DFT results

Formula, Symmetry, Functional, Remark, Result
hexagonal YB2(10-10)/rhombohedral RbTbSe2(10-14) interface, -, r²SCAN+rVV10, -, shortest distance across 1.96 Å; interface dipole 1.61 eV
tetragonal MgCd2ZnTe4, I-4, r2SCAN, -, work of adhesion to Ag(111) by r2SCAN 0.52 J/m²; wetting ratio with Ag(111) by r2SCAN 0.29
tetragonal Si3Ge(210) [diamond structure (310)]/orthorhombic LaInO3(100) interface, -, r²SCAN+rVV10, -, work of separation 1.89 J/m²; shortest distance across 1.63 Å; interface dipole 0.856 eV
orthorhombic Cu2SnTe3(010)/orthorhombic BaSiO3(001) interface, -, r²SCAN+rVV10, -, shortest distance across 1.93 Å; interface dipole 1.47 eV
"bcc W(111)/β-YSF(0001) interface, lattice match 2", -, r²SCAN+rVV10, this method failed a lab check: work of separation, work of separation 0.985 J/m²
P4/mmm CoPt(100) on P21/m PbTi3O7(100), -, r²SCAN+rVV10, this method failed a lab check: work of separation, work of separation 1.19 J/m²
a-SiO2/a-HfO2 heterostructure with a ternary oxide interlayer of 75 cation% Al and 25 cation% Po, -, r2SCAN, a learned potential made the glass, added thickness 2.23 Å; energy per cation from its crystalline oxide 0.273 eV
ε-GaSe(0001)/tetragonal SnO2(100) heterointerface, -, r²SCAN+rVV10 with HSE06 band edges, -, valence offset (film less substrate) 3.04 eV; conduction offset (film less substrate) 1.96 eV
"cubic Si(111)/hexagonal InGaO3(10-10) heterointerface, lattice match 3", -, r²SCAN+rVV10 with HSE06 band edges, -, valence offset (film less substrate) 2.94 eV; conduction offset (film less substrate) 0.755 eV
"AlAsP (75% P)/Al0.75Ga0.25As0.5P0.5 heterostructure, pseudomorphic on GaAs(001)", -, HSE06 + SOC, -, electron barrier from the first layer into the second 0.243 eV; hole barrier from the first layer into the second -0.214 eV; calculated first layer's gap 1.87 eV; calculated second layer's gap 1.90 eV
(10-12) hexagonal Zr10Ga3Sb3 surface, P-62m, r2SCAN, -, surface energy 1.59 J/m2
vertical In2Se3-tet/SnS heterostructure of monolayers, -, r²SCAN+rVV10 with HSE06 band edges, this method failed a lab check: barrier for holes, hole barrier from the lower sheet into the upper 0.383 eV